Simulation summary

| compound | symmetry | system | functional | density of states N(E) averaged over approximately E_F ± 0.2 eV [states/eV per atom] | energy relative to the unstrained structure [meV atom⁻¹] | mean in-plane stress (negative in compression) [GPa] |
|---|---|---|---|---|---|---|
| WMoO5 | Amm2 | -1.5% biaxial strain in the (100) plane | PBE | 0.333 | 11.67 | -9.187 |